PdZrSi (No. 62), +1.5% biaxial strain in the (001) plane by r2SCAN+D3(BJ) → E_strained − E_unstrained 7.266 meV/atom, mean in-plane normal stress in the tension-positive convention 4.682 GPa
ordered PbS0.5Se0.25Te0.25 (No. 160), R3m order with 10% unlike pairs by hybrid DFT (HSE06) → computed band gap 0.7 eV
ReMoS2Te2 (No. 8) by optB88-vdW (remark: doubtful: it includes the strain energy of another functional's geometry) → formation energy -0.4 eV per atom
HgMn3S4 (No. 25), on the lattice of Cd3HgS4 by hybrid DFT (HSE06) → maximum spin magnetic moment on a single atom 4.567 μB